Calculated properties

Compound	Symmetry	Case	Functional	Result	expt.
Ca$_{6}$Au$_{2}$P	P2$_{1}$/c	-	r2SCAN meta-GGA	Ca 3d PDOS at E$_{F}$ (states/eV/Ca atom) 0.33; Au 5d PDOS at E$_{F}$ (states/eV/Au atom) 0.020; P 3p PDOS at E$_{F}$ (states/eV/P atom) 0.16	-
ZrF$_{4}$	Ccce	-	r2SCAN+rVV10	occupation n_4d per Zr atom 1.4; centre of gravity of the occupied Zr 4d states with respect to the top of the valence band -3.00 eV; occupation n_2p per F atom 5.5; centre of gravity of the occupied F 2p states with respect to the top of the valence band -1.63 eV	-
Mg$_{8}$Au$_{2}$Al	Imm2	-	r2SCAN meta-GGA	average volume per atom 19.8 Å³/atom	-
Pd$_{3}$PtSe$_{4}$	P4$_{2}$/m	-	HSE06 hybrid DFT	calculated lowest direct bandgap 0.83 eV; calculated band gap with SOC 0.31 eV; calculated min. direct gap (incl. SOC) 0.75 eV	-
C$_{5}$H$_{16}$Cl$_{2}$O$_{9}$P$_{2}$Zn	P$\bar{1}$	-	r2SCAN+rVV10 shifted to the HSE06 gap	n (λ = 589 nm, E at 38° to b) 1.58; refractive index n for 589 nm light polarised at 28° to the c axis 1.61; principal refractive index at 589 nm (39° from a) 1.65	-
ZrNb$_{2}$Sb	Cmcm	-	r2SCAN meta-GGA	small-sphere absorption in water over the 400–700 nm range 13 μm²/μm³; small-sphere absorption in water over the 700–1350 nm range 4.6 μm²/μm³	-
Ca$_{3}$AgGa$_{3}$Ge$_{2}$	P$\bar{6}$2m	-	r2SCAN meta-GGA	EFG tensor eigenvalue V$_{zz}$ for Ga -4.98 ×10²¹ V/m²; Ga-site field-gradient asymmetry parameter 0.03; magnitude of the Ga quadrupole coupling constant 20.6 MHz; position of the highest-frequency peak in the gallium NQR spectrum 10.3 MHz; EFG tensor eigenvalue V$_{zz}$ for Ge -15.1 ×10²¹ V/m²; Ge-site field-gradient asymmetry parameter 0.00	-
Sr2NiZn3Ge4	P-4m2	-	r2SCAN meta-GGA	average volume per atom 19.4 Å³/atom	-
Ni$_{2}$PtGa	P4/mmm	-	r2SCAN meta-GGA	occupation n_3d per Ni atom 8.8; band center ε_3d − E$_{F}$ of occupied Ni states -1.77 eV; occupation n_5d per Pt atom 9.0; band center ε_5d − E$_{F}$ of occupied Pt states -3.90 eV; occupation n_4s per Ga atom 1.3; band center ε_4s − E$_{F}$ of occupied Ga states -7.33 eV	-
TaNb$_{6}$Sn	Pm$\bar{3}$	-	r2SCAN meta-GGA	small-sphere absorption in water over the 400–700 nm range 12 μm²/μm³; small-sphere absorption in water over the 700–1350 nm range 3.2 μm²/μm³	-
barium strontium magnesium telluride (BaSrMgTe3)	Pnma, #62	-	r2SCAN+rVV10	linear pressure coefficient of E$_{g}$ -74.8 meV/GPa; calculated slope of E$_{g}$ versus the natural logarithm of volume 2.45 eV; calculated direct band gap deformation potential ∂E$_{g}$,dir/∂ln V 2.45 eV; inverse volume compressibility 32.7 GPa	-
LaMnO$_{3}$	C2/c	-	HSE06 hybrid DFT	max. abs. magnetic moment per Mn atom (within atomic spheres) 3.44 μB	LaMnO3 (orthorhombic, Pnma): ordered moment 3.7 μB (for Mn, 4.2 K)
C$_{4}$H$_{12}$Cl$_{2}$PdS$_{2}$	P2$_{1}$/c	-	HSE06 hybrid DFT	calculated band gap 3.59 eV	-
RaBe$_{2}$H$_{6}$	C2/c	-	r2SCAN shifted to the HSE06 gap	refractive index along a* (λ = 589 nm) 1.88; refractive index at 589 nm for light polarized along b 1.92; index of refraction along c at a wavelength of 589 nm 1.96	-
Li$_{2}$USnCl$_{8}$	P$\bar{1}$	-	r2SCAN+U	average QTAIM atomic volume of Li 3.7 Å^3; average QTAIM atomic volume of U 19.2 Å^3; average QTAIM atomic volume of Sn 23.0 Å^3; average QTAIM atomic volume of Cl 35.6 Å^3	-
La$_{4}$AuAsTe$_{2}$	P2/m	-	r2SCAN+rVV10	Te 5p PDOS at E$_{F}$ (states/eV/Te atom) 0.098	-
Mg$_{14}$MnZn	Amm2	-	r2SCAN meta-GGA	total magnetic moment per atom 0.25 μB/atom	-
Hf$_{4}$Ir$_{3}$Pd	Pm	-	r2SCAN meta-GGA	average QTAIM charge of Hf 1.74 e; average QTAIM charge of Ir -1.88 e; average QTAIM charge of Pd -1.29 e	-
Sc$_{8}$FeSn$_{2}$	Immm	recoil-free γ-ray resonance absorption by tin-119	r2SCAN meta-GGA	isomeric shift of Sn referred to CaSnO$_{3}$ or SnO$_{2}$ 1.56 mm/s; quadrupole splitting (QS) at the Sn site 0.32 mm/s; EFG tensor eigenvalue V$_{zz}$ for Sn -3.75 ×10²¹ V/m²; Sn-site field-gradient asymmetry parameter 0.31	-
Rb$_{4}$Y$_{3}$PuO$_{8}$	R$\bar{3}$m	-	r2SCAN+U	occupation n_5f per Pu atom 5.3; centre of gravity of the occupied Pu 5f states with respect to the top of the valence band -0.64 eV; occupation n_2p per O atom 5.0; centre of gravity of the occupied O 2p states with respect to the top of the valence band -3.75 eV	-
VWCoIr	Pmmm	-	r2SCAN meta-GGA	maximum spin moment within an atomic sphere 1.00 μB	-
Na2SeS3	P21/c	-	r2SCAN meta-GGA	average QTAIM charge of Na 0.86 e; average QTAIM charge of Se 0.61 e; average QTAIM charge of S -0.78 e	-
YbPd$_{2}$Sn	Fm$\bar{3}$m	-	r2SCAN meta-GGA	average QTAIM atomic volume of Yb 14.2 Å^3; average QTAIM atomic volume of Pd 20.4 Å^3; average QTAIM atomic volume of Sn 20.8 Å^3	-
Ac$_{3}$Cu$_{2}$RuO$_{9}$	C2/m	-	r2SCAN meta-GGA	Ru–O nearest-neighbor distance 1.94 Å; Cu–O nearest-neighbor distance 1.95 Å; Ac–O nearest-neighbor distance 2.67 Å	-